DFT (LDA) predicts that NiCo3Si4 in #146 has a mean atomic volume of 10.5 A^3/atom.
DFT-PBEsol gives ordered W0.5Mo0.5O3 in #160 (-1% strain applied along the [0001] axis) a lowest zone-center optical phonon frequency (negative if imaginary) of -42.28 cm^-1.
DFT-PBEsol gives Pd4NiCoFe2P4 in #121 (under +4.5% shear between [100] and [001]) (remark: without LO-TO splitting) a highest-frequency Γ mode without LO–TO splitting of 462 cm^-1.
mBEEF predicts that BiCa2SbO6 in #148 has a mh* (harmonic average over directions) of 1.511 m_0.
SevenNet-l3i5 (machine-learned potential) gives Ni3W in #223 (remark: without LO-TO splitting) a highest-frequency Γ mode without LO–TO splitting of 392 cm^-1.
SCAN+rVV10 gives HfZr3O8 in C222 (remark: doubtful: it includes the strain energy of another functional's geometry) a formation enthalpy of -3.84 eV/atom.
DFT-PBEsol gives InPdY in #189 a density of states within about 0.2 eV of the Fermi energy of 0.686 states/eV per atom.
MS0 gives TiIrCuGa in F-43m a formation enthalpy of -0.58 eV/atom.
DFT-r2SCAN gives AlGaPbS4 in #125 a mean atomic volume of 23.5 A^3/atom.
PET-MAD-S 1.6 (machine-learned potential) gives InSc2Se in #166 a formation enthalpy of -1.14 eV/atom.
DFT-PBEsol predicts that Sn3Zr5O16 in #1 has a bulk elastic modulus of 213 GPa.
DFT (LDA) gives MgGeAs2 in I-42d a mean atomic volume of 23.9 A^3/atom.
DFT-HSE06 predicts that Zr3HfC in #221 (in the unit cell of HfZr3O) has a density of states within about 0.2 eV of the Fermi energy of 0.772 states/eV per atom.
DFT-PBEsol gives HgLi2Cl3I in #1 an electron band mass of 0.51 m_0.
DFT-r2SCAN gives ZnCoBa2N in #123 (remark: without LO-TO splitting) a highest-frequency Γ mode without LO–TO splitting of 771 cm^-1.
DFT-r2SCAN gives AgRbH3 in #139 a mean atomic volume of 15.7 A^3/atom.